DFT results

According to transition-state theory on PBE0-D3(BJ) on r2SCAN+rVV10 geometries, one CO2 molecule in Si27C18O45H54 model of porous organosilicate glass (SiCOH) with two methyls for every three silicon atoms (remark: not checked against measurements; the glass is a bond-switching model; uncertain by an order of magnitude or more; a real film may be far more permeable; in some cells the gas only turns or shifts at the saddle, or the top is approximate, as no saddle converged, or a lower path may be missing, or one of the path's saddles is unconfirmed, so the barrier may be too low) has a dilute-gas permeability at 200 °C (log10 of the value in mol/(m s Pa), median of 5 cells) of -12.0 and a dilute-gas permeability at 400 °C (log10 of the value in mol/(m s Pa), median of 5 cells) of -12.4.

At the transition-state theory on r2SCAN on r2SCAN+rVV10 geometries level, one NH3 molecule in H-containing amorphous SiOCN (11 at.% H, simulated as Si40O40N18C10H14) (remark: not checked against measurements; the glass is a bond-switching model; uncertain by an order of magnitude or more; a real film may be far more permeable) shows a dilute-gas permeability at 200 °C (log10 of the value in mol/(m s Pa), median of 5 cells) of -23.8 and a dilute-gas permeability at 400 °C (log10 of the value in mol/(m s Pa), median of 5 cells) of -21.3.

At the transition-state theory on r2SCAN+rVV10 level, one HCl molecule in hydrogenated amorphous silicon carbon nitride (SiCN:H) with 39 at.% H (model composition Si36N22C28H54) (at one cell's bottleneck, in a ring of 13 Si, 10 C and 3 N atoms, centred 1.73 Å from the nearest atom of the undisturbed glass, closest contact H to H 1.98 Å) (remark: not checked against measurements; the glass is a bond-switching model; for the intact gas, which may also react with the glass; uncertain by an order of magnitude or more; a real film may be far more permeable) shows a log10 of that cell's dilute-gas permeability in mol/(m s Pa) at 200 °C of -22.9 and a log10 of that cell's dilute-gas permeability in mol/(m s Pa) at 400 °C of -20.5.

At the transition-state theory on r2SCAN+rVV10 level, one CH4 molecule in amorphous silicon oxycarbide with 9% C and no H (modelled as Si42C10O64) (at one cell's bottleneck, in a ring of 10 Si, 1 C and 9 O atoms, centred 2.34 Å from the nearest atom of the undisturbed glass, closest contact H to O 2.04 Å) (remark: not checked against measurements; the glass is a bond-switching model; may hold only below about 10^5 Pa; uncertain by an order of magnitude or more; a real film may be far more permeable) shows a log10 of that cell's dilute-gas permeability in mol/(m s Pa) at 25 °C of -37.3.

At the transition-state theory on PBE0-D3(BJ) on r2SCAN+rVV10 geometries level, one Ar atom in densified amorphous SiO2 (remark: not checked against measurements; the glass is a bond-switching model; uncertain by an order of magnitude or more; a real film may be far more permeable) shows a dilute-gas permeability at 25 °C (log10 of the value in mol/(m s Pa), median of 5 cells) of -53.4, a dilute-gas permeability at 200 °C (log10 of the value in mol/(m s Pa), median of 5 cells) of -39.0, a dilute-gas permeability at 400 °C (log10 of the value in mol/(m s Pa), median of 5 cells) of -31.6 and a dilute-gas permeability at 900 °C (log10 of the value in mol/(m s Pa), median of 5 cells) of -24.2.

According to transition-state theory on r2SCAN+rVV10, one CH4 molecule in amorphous Si4O5N2 (at one cell's bottleneck, in a ring of 6 Si, 1 N and 5 O atoms, centred 1.97 Å from the nearest atom of the undisturbed glass, closest contact H to N 2.04 Å) (remark: not checked against measurements; a learned potential made the glass; uncertain by an order of magnitude or more; a real film may be far more permeable) has a log10 of that cell's dilute-gas permeability in mol/(m s Pa) at 25 °C of -65.3, a log10 of that cell's dilute-gas permeability in mol/(m s Pa) at 200 °C of -46.8, a log10 of that cell's dilute-gas permeability in mol/(m s Pa) at 400 °C of -37.4 and a log10 of that cell's dilute-gas permeability in mol/(m s Pa) at 900 °C of -27.8.

At the transition-state theory on r2SCAN+rVV10 level, one CO2 molecule in carbon-doped oxide (SiCOH) with one CH3 for every three Si (amorphous Si30C10O55H30 model) (at one cell's bottleneck, centred 2.36 Å from the nearest atom of the undisturbed glass, closest contact O to H 2.35 Å) (remark: not checked against measurements; the glass is a bond-switching model; one of the path's saddles is unconfirmed, so the barrier may be too low; uncertain by an order of magnitude or more; a real film may be far more permeable) shows a log10 of that cell's dilute-gas permeability in mol/(m s Pa) at 200 °C of -20.6 and a log10 of that cell's dilute-gas permeability in mol/(m s Pa) at 400 °C of -19.1.

At the transition-state theory on r2SCAN+rVV10 level, one NH3 molecule in hydrogenated amorphous silicon carbonitride (SiCN:H) with 21% H (modelled as Si46N32C26H28) (at one cell's bottleneck, in a ring of 9 Si, 3 C and 6 N atoms, centred 1.9 Å from the nearest atom of the undisturbed glass, closest contact H to H 1.66 Å) (remark: not checked against measurements; the glass is a bond-switching model; may hold only below about 10^0 Pa; for the intact gas, which may also react with the glass; uncertain by an order of magnitude or more; a real film may be far more permeable) shows a log10 of that cell's dilute-gas permeability in mol/(m s Pa) at 25 °C of -38.4.

According to transition-state theory on r2SCAN+rVV10, one Ar atom in carbon-bridged OSG (SiCOH) with bridging CH2:O = 1:3 (model Si32C16O48H32) (at one cell's bottleneck, in a ring of 8 Si, 2 C and 6 O atoms, centred 1.72 Å from the nearest atom of the undisturbed glass, closest contact Ar to H 2.66 Å) (remark: not checked against measurements; the glass is a bond-switching model; uncertain by an order of magnitude or more; a real film may be far more permeable) has a log10 of that cell's dilute-gas permeability in mol/(m s Pa) at 200 °C of -20.5 and a log10 of that cell's dilute-gas permeability in mol/(m s Pa) at 400 °C of -18.4.

At the transition-state theory on r2SCAN on r2SCAN+rVV10 geometries level, one NH3 molecule in FSG (SiOF) with 7 at.% F (modeled as Si36F8O68) (remark: not checked against measurements; the glass is a bond-switching model; uncertain by an order of magnitude or more; a real film may be far more permeable; in some cells a lower path may be missing) shows a dilute-gas permeability at 200 °C (log10 of the value in mol/(m s Pa), median of 5 cells) of -21.5, a dilute-gas permeability at 400 °C (log10 of the value in mol/(m s Pa), median of 5 cells) of -19.7 and a dilute-gas permeability at 900 °C (log10 of the value in mol/(m s Pa), median of 5 cells) of -17.8.

According to transition-state theory on r2SCAN+rVV10, one Ne atom in H-containing amorphous SiBCN (8 at.% H, simulated as Si28B24N54C8H10) (at one cell's bottleneck, in a ring of 7 Si, 2 B and 9 N atoms, centred 1.73 Å from the nearest atom of the undisturbed glass, closest contact Ne to H 1.84 Å) (remark: not checked against measurements; the glass is a bond-switching model; the top is approximate, as no saddle converged; uncertain by an order of magnitude or more; a real film may be far more permeable) has a log10 of that cell's dilute-gas permeability in mol/(m s Pa) at 25 °C of -15.4, a log10 of that cell's dilute-gas permeability in mol/(m s Pa) at 200 °C of -14.7 and a log10 of that cell's dilute-gas permeability in mol/(m s Pa) at 400 °C of -14.3.

At the transition-state theory on r2SCAN+rVV10 level, one Kr atom in hydrogen-containing amorphous carbon (36 at.% H, cell formula C96H54) (at one cell's bottleneck, centred 1.49 Å from the nearest atom of the undisturbed glass, closest contact Kr to H 1.94 Å) (remark: not checked against measurements; the glass is a bond-switching model; uncertain by an order of magnitude or more; a real film may be far more permeable) shows a log10 of that cell's dilute-gas permeability in mol/(m s Pa) at 25 °C of -86.9, a log10 of that cell's dilute-gas permeability in mol/(m s Pa) at 200 °C of -60.2 and a log10 of that cell's dilute-gas permeability in mol/(m s Pa) at 400 °C of -46.7.